Simulation summary

When cubic HfRh2Au (space group Fm-3m) is calculated with r²SCAN, the calculated energy band gap is 0.00 eV.
When cubic Sc4NiCd (space group F-43m) (compare: elements) is calculated with DFT-LDA, the volume in the local-density approximation is 19.28 Å3/atom, the LDA-calculated formation enthalpy ΔHf at 0 K is -0.345 eV per atom and the largest atomic magnetic moment in the local density approximation is 0.00 μ_B.
When monoclinic ZnGeSbAs (space group Cc) is calculated with HSE, the calculated minimum direct band gap is 0.77 eV and the calculated fundamental gap including spin–orbit effects is 0.64 eV.
We ran r2SCAN+rVV10 on GeSeCl2 (space group Pnna) and found that its formation energy per atom is -0.82 eV per atom.